First-principles data

WC predicts that Sc₆PtCu₅ intermetallic (space group Cmmm, orthorhombic) (remark: doubtful: it includes the strain energy of another functional's geometry) has a formation energy of -0.44 eV/atom. HSE gives Ti₅Ga₁₁ intermetallic (space group P4mm, tetragonal) a formation energy of -0.44 eV/atom. PET-OMAD-S+D3(BJ) (machine-learned potential) gives Sc₂AsPS₈ (space group P1, triclinic) a formation energy of -0.98 eV/atom. SevenNet-0 (machine-learned potential) gives lanthanum gold zinc silicide (LaAuZn₂Si) (space group Imm2, orthorhombic) a formation energy of -0.57 eV/atom.